Calculated properties

Ge(100)(2×1)-H (one H atop each dimer atom) with 6.3 Br per nm² substituted for H (surface area of 1.28 nm² per cell) was studied in r2SCAN+rVV10 (remark: from a provisional projection), where its ⟨ICOHP⟩ of Br–Ge bonds, added Br bound to 1 Ge equals -6.00 eV and its ICOBI-derived mean bond order of Br–Ge bonds formed by added Br having 1 Ge in the first coordination shell equals 0.95.